Calculated properties

Compound; Space group; Functional; Average distance from Cu to its 11 nearest neighbors [Å]; Average distance from Au to its 11 nearest neighbors [Å]
Ag₇CuAu; Cm; r2SCAN meta-GGA; 2.781; 2.828